| Formula | Symmetry | Case | Method | Remark | Conduction band minimum below the vacuum level [eV] |
|---|---|---|---|---|---|
| InGaWO$_{6}$(100) surface | P-42$_{1}$m | t$_{film}$ = 9.4 Å | HISS+SOC | - | 5.37 |
| Ba2InO3Cl | P4/nmm | (100) surface, 10.5 Å film | r2SCAN | - | 2.57 |
| SrHgO$_{2}$ | - | thin (11-20)-oriented layer, t ≈ 12 Å, outermost Hg atoms replaced with Zn | HSEsol | - | 1.66 |
| ordered Ga$_{0.4}$Al$_{0.6}$N(110) surface | I4/mmm | t$_{film}$ = 8.2 Å | HSE03 | - | 2.31 |
| ScAgTe$_{2}$(001) surface | P-42$_{1}$m | t$_{film}$ = 9.1 Å | r2SCAN+D3(BJ) | - | 4.09 |
| Bi$_{2}$STeI$_{2}$ | - | bromine replacing iodine (Br$_{\mathrm{I}}$) (site 2 of 2) in a sheet, sublattice concentration 1/12 | r2SCAN | doubtful | 4.68 |
| BaMgBiF | P4/nmm | (100) surface, 7.0 Å film | HISS+SOC | - | 2.54 |
| In$_{6}$P$_{5}$As(100) surface | C2 | t$_{film}$ = 18.8 Å | LDA | - | 4.61 |
| BaSbO$_{2}$Cl(100) surface | Cmcm | t$_{film}$ = 11.6 Å | LDA | - | 3.46 |
| Zr$_{2}$N$_{2}$Te(11-20) surface | P6$_{3}$/mmc | t$_{film}$ = 3.7 Å | HISS | - | 4.32 |
| Sn$_{5}$S$_{6}$(010) surface | C2/m | t$_{film}$ = 11.2 Å | BEEF-vdW | - | 4.54 |
| ordered Ga$_{0.8}$Al$_{0.2}$P$_{0.6}$Sb$_{0.4}$(010) surface | Cm | t$_{film}$ = 4.0 Å | PBEsol | - | 3.76 |
| BaAl2S4 | P4/nbm | (100) surface, 15.3 Å film | PBEsol | - | 2.71 |
| AgInSe$_{2}$(11-20) surface | R-3m | t$_{film}$ = 9.9 Å | HSE06 | doubtful | 4.75 |
| TlI-type TlBr | - | 2D sheet, 2-layer | rev-vdW-DF2 | - | 2.94 |
| ThCuPO(100) surface | P4/nmm | t$_{film}$ = 3.9 Å | HSE06 | - | 3.60 |